Calculated properties

Formula	Symmetry	Functional	Density ρ [g/cm³]	Formation energy with respect to competing phases [meV atom⁻¹]	E_coh per atom [eV atom⁻¹]	Electronic density of states at the Fermi level N(EF) [per eV per atom]
Pd2Be2Ge	I4/mmm	r2SCAN meta-GGA	7.80	243	4.15	0.31